Simulation summary

## beta-silicon nitride, substitutional Ti on the Si site complexed with an interstitial H atom, charge -2, Cs symmetry, local vibrational mode: the 7th highest of 7, mostly of atoms other than the defect's H, in a phonon gap
DFT (r2SCAN) results
kinetic energy distribution (KED) fraction for the more strongly contributing of 2 N atoms located 2.14 Å from the defect H: 0.13
KE(N)/KE(mode) for N at 2.14 Å from defect H (lower ratio of 2 such atoms): 0.12
fraction of the mode's kinetic energy on a Si atom 1.75 Å from the defect's H atom: 0.10
fraction of the mode's kinetic energy on a Si atom 1.74 Å from the defect's H atom: 0.10
normalised kinetic energy distribution (KED) weight of the Si atom contributing more to the mode out of 2 nearby: 0.07
squared amplitude of the normalized mass-weighted eigenvector on a nearby Si atom (smaller value of 2 such atoms): 0.07

## wurtzite GaN (space group P63mc), As on N's site next to interstitial H, charge +1, Cs symmetry, local vibrational mode: the 4th highest of 4, mostly of atoms other than the defect's H, in a phonon gap
DFT (r2SCAN) results
squared amplitude of the normalised mass-weighted eigenvector on one N atom at a distance of 1.03 Å from the defect H: 0.62
fraction of the mode's kinetic energy on a nearby As atom: 0.06
KE(defect H)/KE(mode): 0.05
fraction of the mode's kinetic energy on a Ga atom 1.89 Å from the defect's H atom: 0.03

## monoclinic HfO2 (space group P21/c), Ta on Hf's site next to interstitial N, charge 0, at a 3-fold site of O, C1 symmetry, local vibrational mode: the only one, mainly a stretch of O-N
DFT (r2SCAN) results
KE(defect N)/KE(mode): 0.57
squared amplitude of the normalised mass-weighted eigenvector on one O atom at a distance of 1.49 Å from the defect N: 0.38

## 4H-silicon carbide, substitutional Al on the Si site complexed with substitutional B on the Si site, 4H polytype, charge -1, Cs symmetry, local vibrational mode: the highest of 3
DFT (r2SCAN) results
remark: may lie within the host's longitudinal optical band
KE(defect B)/KE(mode): 0.39
fraction of the mode's kinetic energy on a C atom 1.60 Å from the defect's B atom: 0.27
fraction of the mode's kinetic energy on a C atom 1.66 Å from the defect's B atom: 0.05
fraction of the mode's kinetic energy on a C atom 1.67 Å from the defect's B atom: 0.05
angle between the c axis and the displacement of the defect B atom: 14 °

## low quartz (silica), substitutional B on the Si site complexed with substitutional P on the Si site, charge 0, C1 symmetry, local vibrational mode: the 5th highest of 6, in a phonon gap
DFT (r2SCAN) results
normalised kinetic energy distribution (KED) weight of the Si atom contributing 3rd most to the mode out of 3 nearby: 0.02

## α-Al2O3 (space group R-3c), C on Al's site next to F on O's site, charge 0, C1 symmetry, local vibrational mode: the 2nd highest of 2
DFT (r2SCAN) results
remark: may lie within the host's longitudinal optical band
KE(defect C)/KE(mode): 0.25
fraction of the mode's kinetic energy on a nearby O atom: 0.22
squared amplitude of the normalised mass-weighted eigenvector on one O atom at a distance of 1.50 Å from the defect C: 0.04
squared amplitude of the normalised mass-weighted eigenvector on one O atom at a distance of 1.52 Å from the defect C: 0.03
squared amplitude of the normalised mass-weighted eigenvector on one O atom at a distance of 1.49 Å from the defect C: 0.02
angle between the c axis and the displacement of the defect C atom: 84 °

## diamond cubic Si (space group Fd-3m), C on Si's site next to Zn on Si's site, charge -1, Cs but nearly C3v symmetry, local vibrational mode: the 3rd highest of 3
DFT (r2SCAN) results
KE(defect C)/KE(mode): 0.62
kinetic energy fraction of the mode localised on the largest contributor of the 3 Si neighbours at 1.94 Å from the defect C: 0.06
fraction of the mode's kinetic energy on a Si atom 1.94 Å from the defect's C atom (2nd largest fraction among 3 such atoms): 0.06
mode KE fraction on one Si at 1.94 Å from defect C (3rd highest of 3 values): 0.06
vibration angle of the defect's C atom from a ⟨111⟩ direction: 1 °

## cubic scandium oxide, substitutional N on the O site complexed with an interstitial H atom, charge 0, C1 symmetry, local vibrational mode: the highest of 2, mainly a stretch of N-H
DFT (r2SCAN) results
KE(defect H)/KE(mode): 0.94
KE(defect N)/KE(mode): 0.06
vibration angle of the defect's H atom from a ⟨111⟩ direction: 7 °

## IGZO (InGaZnO$_{4}$) (space group P2/m, monoclinic), substitutional Li on the Zn site complexed with an interstitial H atom, Ga and Zn ordered in rows, charge 0, C1 symmetry, local vibrational mode: the 2nd highest of 3, a bend or wag of H across its bond to O
DFT (r2SCAN) results
KE(defect H)/KE(mode): 0.94
KE(defect Li)/KE(mode): 0.03

## wurtzite zinc oxide, substitutional C on the O site, charge -1, Cs symmetry, local vibrational mode: the 2nd highest of 3, mainly a stretch of Zn-C
DFT (r2SCAN) results
remark: may lie within the host's longitudinal optical band
KE(defect C)/KE(mode): 0.80
fraction of the mode's kinetic energy on a Zn atom 1.95 Å from the defect's C atom: 0.05
angle between the c axis and the displacement of the defect C atom: 15 °

## alpha-germanium, substitutional N impurity complexed with a substitutional Si impurity, at the measured lattice, charge 0, Cs symmetry, local vibrational mode: the 5th highest of 5
DFT (r2SCAN) results
KE(defect Si)/KE(mode): 0.54
KE(defect N)/KE(mode): 0.16
fraction of the mode's kinetic energy on a Ge atom 2.01 Å from the defect's N atom: 0.09
fraction of the mode's kinetic energy on a Ge atom 2.00 Å from the defect's N atom: 0.08
higher of the kinetic energy distribution (KED) fractions for the 2 germanium atoms 2.50 Å from the defect's silicon: 0.04
squared amplitude of the normalised mass-weighted eigenvector on a Ge atom 2.50 Å from the defect Si, smaller of 2 such values: 0.03

## HZO (HfZrO$_{4}$) (space group Pc, monoclinic), substitutional N on the O site complexed with substitutional N on the O site, polar orthorhombic phase, Hf and Zr in alternate (001) planes, charge +4, at a 4-fold site of O, C1 symmetry, local vibrational mode: the only one, mainly a stretch of N-N
DFT (r2SCAN) results
mode kinetic energy fraction on one of the two defect N atoms: 0.51
proportion of the vibrational mode's kinetic energy carried by the other atom of the defect's N pair: 0.49